Si3Ge (P-4m2) with Sn on 1.04% of the Si sites (3.8×10²⁰ cm⁻³), ordered alloy, periodic array of neutral dopants, site beside 2 Si and 2 Ge, at the undoped r2SCAN lattice, site symmetry mm2, no spin-orbit coupling by LAK on r2SCAN geometries (remark: not checked against measurements; another form is close in energy, and other methods may prefer it) -> undoped-host energy of the Γ–Z conduction valley 0.33 of the way from Γ toward Z, measured from the CBM 0.156 eV, change upon doping in the energy offset from the CBM of the conduction valley at fractional position 0.33 on the path from Γ to Z 0.002 eV